Calculated properties

Q: What does r2SCAN+rVV10//rev-vdW-DF2 give for the reaction Cu(hfac)(vtms)* → Cu(CF3C(O)CC(CF3)O)(vtms)* + H* on Al-terminated θ-CuAl2(001) precovered with 13.7 H per nm² (1.83 nm² cell, hfac: hexafluoroacetylacetonate, vtms: vinyltrimethylsilane, SiC5H12) (remark: the same calculation in rev-vdW-DF2 missed its lab check on clean surfaces' barriers; the barrier may be far too high, as the path may not begin at the reactant's lowest pose; the surface itself rearranges; the layer rearranges into a higher form than its reference, and a lower one may exist; may include a further rebuilding of the surface; the clean surface was searched harder than the layer; it binds differently on the clean surface)?
A: The E_TS(covered) − E_TS(clean), both relative to the gas phase is 2.50 eV.

Q: What does rev-vdW-DF2 give for the reaction Si2H6* + Cl* → SiH3SiH2* + HCl* on Co/Si-terminated CoSi(100) precovered with 8.5 Cl per nm² (slab area 1.17 × 10⁻¹⁴ cm² per cell) (remark: this method missed its lab check on clean surfaces' barriers; the surface itself rearranges; the layer rearranges into a higher form than its reference, and a lower one may exist; it binds differently on the clean surface)?
A: The E_TS(covered) − E_TS(clean), both relative to the gas phase is 4.18 eV.

Q: What does rev-vdW-DF2 give for the reaction Co(acac)3* → Co(CH3C(O)CHC(CH2)O)(acac)2* + H* on Si-terminated CoSi2(111) precovered with 2.0 N(CH3)2 per nm² (1.49 nm² cell, acac: acetylacetonate) (remark: this method missed its lab check on clean surfaces' barriers; it binds differently on the clean surface)?
A: The E_TS(covered) − E_TS(clean), both relative to the gas phase is 0.41 eV.

Task: estimate the rev-vdW-DF2 result for the formation of ScI2* and I* from ScI3* on the Al/Sc-terminated Al3Sc(111) slab with CH3 preadsorbed at a surface density of 8.6 nm⁻² (slab area 1.16 × 10⁻¹⁴ cm² per cell) (remark: this method missed its lab check on clean surfaces' barriers; it binds differently on the clean surface).
Answer: E_TS(covered) − E_TS(clean), both relative to the gas phase 3.05 eV

Q: What does rev-vdW-DF2 give for RhCl(CO)2* + O* → RhCl(CO)* + CO2* on Rh(211) (7.5 O/nm² precoverage) (slab area 1.07 × 10⁻¹⁴ cm² per cell) (remark: this method missed its lab check on clean surfaces' barriers; the barrier may be too high, as the path starts above the reactants' lowest state; the layer rearranges into a higher form than its reference, and a lower one may exist; the clean surface's value is doubtful; the barrier may be too low, as DFT didn't follow the whole path; it binds differently on the clean surface)?
A: The E_TS(covered) − E_TS(clean), both relative to the gas phase is 3.08 eV.

Task: estimate the r2SCAN+rVV10//rev-vdW-DF2 result for Cl transfer to the surface (MoCl5* → MoCl4* + Cl*) on the Si-terminated Mo3Si(110) slab with a preadsorbed Mo layer of 17.7 atoms nm⁻² (slab area 1.35 × 10⁻¹⁴ cm² per cell) (remark: the same calculation in rev-vdW-DF2 missed its lab check on clean surfaces' barriers; a reactant or product has no intact minimum; the clean surface's value is doubtful; further bonds break past the saddle).
Answer: E_TS(covered) − E_TS(clean), both relative to the gas phase -5.13 eV

Task: estimate the RPBE//rev-vdW-DF2 result for the reaction Ru(Me-amd)2(CO)2* → Ru(CH3NC(CH3)NCH2)(Me-amd)(CO)2* + H* on Ru(10-15) precovered with 5.9 CO per nm² (1.69 nm² cell, Me-amd: N,N'-dimethylacetamidinate) (remark: it binds differently on the clean surface).
Answer: E_TS(covered) − E_TS(clean), both relative to the gas phase 2.39 eV

Task: estimate the rev-vdW-DF2 result for the reaction Ru(dmbd)(CO)3* → Ru(CO)3* + dmbd* on Al-terminated RuAl(100) precovered with 14.9 Al per nm² (1.61 nm² cell, dmbd: 2,3-dimethylbutadiene) (remark: this method missed its lab check on clean surfaces' barriers; the barrier may be far too high, as the path may not begin at the reactant's lowest pose; the layer is metastable; only an estimate, as no saddle converged; the clean surface's value is doubtful; further bonds break past the saddle; it binds differently on the clean surface).
Answer: E_TS(covered) − E_TS(clean), both relative to the gas phase 0.13 eV

Q: What does r2SCAN+rVV10//rev-vdW-DF2 give for the reaction Ir(C2H4)2(Cp)* → Ir(C2H4)(Cp)* + C2H4* on Ir(211) precovered with 5.5 H per nm² (slab area 1.82 × 10⁻¹⁴ cm² per cell) (remark: the same calculation in rev-vdW-DF2 missed its lab check on clean surfaces' barriers; the clean surface was searched harder than the layer; the clean surface's value is doubtful)?
A: The E_TS(covered) − E_TS(clean), both relative to the gas phase is 1.96 eV.

Task: estimate the optB88-vdW//rev-vdW-DF2 result for the elementary step Mo(CH2CHCHCH2)(CH2CHCCH2)* → Mo(CH2CHCHCH2)* + CH2CHCCH2* on Mo(110) at an O precoverage of 8.0 nm⁻² (slab area 1.12 × 10⁻¹⁴ cm² per cell) (remark: the same calculation in rev-vdW-DF2 missed its lab check on clean surfaces' barriers; the layer rearranges into a higher form than its reference, and a lower one may exist; the clean surface was searched harder than the layer; DFT didn't follow the whole path; it binds differently on the clean surface).
Answer: E_TS(covered) − E_TS(clean), both relative to the gas phase 2.54 eV

Task: estimate the optB88-vdW//rev-vdW-DF2 result for the reaction IrCl(CO)3* → IrCl(CO)2* + CO* on Al/Ir-terminated IrAl(110) precovered with 2.0 CH3CH(CH2)CH3 per nm² (slab area 1.02 × 10⁻¹⁴ cm² per cell) (remark: the same calculation in rev-vdW-DF2 missed its lab check on clean surfaces' barriers; the clean surface's value is doubtful; further bonds break past the saddle).
Answer: E_TS(covered) − E_TS(clean), both relative to the gas phase -0.28 eV

Task: estimate the rev-vdW-DF2 result for dissociation of adsorbed SiH4 into adsorbed SiH3 and adsorbed H on Si-terminated MnP-type RhSi(011) (axes b < a < c) precovered with 12.6 Si atoms/nm² (slab area 1.58 × 10⁻¹⁴ cm² per cell) (remark: this method missed its lab check on clean surfaces' barriers; the search may have missed a lower arrangement of the layer; it binds differently on the clean surface).
Answer: E_TS(covered) − E_TS(clean), both relative to the gas phase 0.47 eV